Calculated properties

## Sc3SiSe2 (Immm), (100) surface, 7.6 Å film
PBEsol results
surface energy σ: 1.3 J m⁻²

## orthorhombic Mo2BC (No. 63)
r2SCAN+SOC results
density of electronic states g(E) within roughly 0.2 eV on either side of the Fermi level: 0.367 states/eV per atom

## orthorhombic SrBa2O3 (No. 70)
PBEsol results
GH: 42.46 GPa
isotropic Young's modulus in the Voigt–Reuss–Hill (VRH) scheme: 108.4 GPa
polycrystalline Poisson's ratio ν (Hill average): 0.277

## trigonal Al2Ti8C3N3 (No. 156), Nb at the Ti position (NbTi) (site 4 of 8), with 12.5% niobium
PBEsol results
density of electronic states g(E) within roughly 0.4 eV on either side of the Fermi level: 0.368 states/eV per atom

## HfCo5 (F-43m), Rh substituting for Co (16-fold site), 1 in 20
r²SCAN results
density of electronic states g(E) within roughly 0.4 eV on either side of the Fermi level: 1.009 states/eV per atom
spin polarisation near the Fermi level: -63.78 %
total magnetization of the cell: 29.47 μ_B
largest local magnetic moment (spin contribution): 1.881 μ_B

## cubic BiCu4Mg (No. 216), Mn at the Cu position (MnCu), site fraction 1/16
r2SCAN+rVV10 results
remark: doubtful
energy of substitution: 0.1 eV

## monoclinic Cu2Ge3O8 (No. 12)
r2SCAN+D3(BJ) results
remark: not the ground state
net spin moment: 0.2 μB per atom

## tetragonal MnLaSiN (No. 129)
r²SCAN results
unit cell dimension a: 3.835 Å
lattice parameter c: 8.666 Å

## orthorhombic Cu2Li3Ni7 (No. 25)
WC results
density of electronic states g(E) within roughly 0.4 eV on either side of the Fermi level: 1.014 states/eV per atom
spin polarisation near the Fermi level: -36.36 %
largest local magnetic moment (spin contribution): 0.442 μ_B

## wolframite-type NbGaO4
WC results
remark: doubtful
directionally averaged hole effective mass (harmonic mean): 2.123 m_e

## orthorhombic TiBaO3 (No. 20), As at the O position (AsO) (site 5 of 5), site fraction 1/18
MACE-MPA-0 (machine-learned potential) results
energy of substitution: 6.7 eV

## Mg3Cd2HgS6 (Cm), neutral Cd vacancy (site 2 of 2), 36-atom cell
HSE06 results
computed largest eigenvalue gap in the neighborhood of the Fermi level: 2.117 eV
computed electronic gap between occupied and empty levels: 0.044 eV
total magnetization of the cell: 2 μ_B
largest local magnetic moment (spin contribution): 0.363 μ_B

## tetragonal SnAu2Sr3 (101) surface (No. 123), 14.4 Å slab
PBEsol results
remark: doubtful
density of electronic states g(E) within roughly 0.2 eV on either side of the Fermi level: 0.594 states/eV per atom

## tetragonal GaZnAg6 (No. 123)
HSE12 results
density of electronic states g(E) within roughly 0.4 eV on either side of the Fermi level: 0.234 states/eV per atom

## cubic AlCu7 (No. 225), Pb at the Al position (PbAl), site fraction 1/4
r2SCAN+SOC results
energy of substitution: 2.2 eV

## cubic In2Sc6N (111) surface (No. 225), 15.4 Å slab
LDA results
vacuum work function: 4.0 eV

## tetragonal CoIrGe4 (101) surface (No. 123), 6.6 Å slab
HSE06 results
vacuum work function: 4.8 eV

## tetragonal ZnPt9V2 (No. 123), neutral vacant Zn site (Va_Zn), 48-atom supercell, referenced to the pure elements
MACE-MPA-0 (machine-learned potential) results
energy of formation: 1.9 eV

## trigonal ULi2N2 (No. 164)
r2SCAN+SOC results
net spin moment: 0.4 μB per atom

## monoclinic NbMg5O6 (No. 12)
WC results
remark: doubtful: it includes the strain energy of another functional's geometry
ΔEf: -2.4 eV/atom

## D024 Pd3Ti (No. 194), Co at the Pd position (CoPd) (site 1 of 2), site fraction 1/36
r²SCAN results
density of electronic states g(E) within roughly 0.4 eV on either side of the Fermi level: 0.346 states/eV per atom

## hexagonal Al3NiPt2Hf3 (No. 189)
PET-OMat-S (machine-learned potential) results
V/N: 17 Å³ per atom

## trigonal Ga5InN5Sb (No. 156)
HISS results
density of electronic states g(E) within roughly 0.4 eV on either side of the Fermi level: 0.069 states/eV per atom

## Ca2SnGeSe4 (P2/m), Li substituting for Ge, 1 in 4
SevenNet-0 (machine-learned potential) results
energy of substitution: -2.0 eV

## orthorhombic Al3Cu2NiHf2Sc (No. 38), neutral Al antisite on the Ni site (AlNi), 36-atom supercell, referenced to the pure elements
HSE06 results
remark: doubtful: it includes the strain energy of another functional's geometry
energy of formation: 1.5 eV

## Rh2CuAl8 (C2/m), Si substituting for Al (13-fold site), 1 in 24
SevenNet-l3i5 (machine-learned potential) results
energy of substitution: 0.5 eV

## tetragonal Sn6Co4Y (100) surface (No. 121), 9.9 Å slab
PBEsol results
mean nearest-neighbor separation: 2.522 Å
film thickness (nucleus to nucleus): 8.988 Å
shortest interatomic distance: 2.315 Å

## trigonal CuAg2 (No. 156), Li at the Ag position (LiAg) (site 6 of 6), site fraction 1/24
GAM results
density of electronic states g(E) within roughly 0.4 eV on either side of the Fermi level: 0.271 states/eV per atom

## monoclinic Zn2BeTeSe2 (No. 8)
GLLB-SC results
conduction-band effective mass: 0.15 m_e

## monoclinic Ga4AuAgCu2O8 (No. 12)
MACE-MPA-0 (machine-learned potential) results
transverse elastic wave velocity in the polycrystal: 2.545 km s⁻¹
Debye temperature ΘD from the average sound velocity: 371.1 K

## hexagonal AgNi2Co3 (No. 187)
EAM (force field) results
incompressibility: 140 GPa

## L10 IrV (No. 123), Ru at the vanadium position (Ru_V), site fraction 1/16
optB88-vdW results
remark: doubtful: it includes the strain energy of another functional's geometry
energy of substitution: 0.5 eV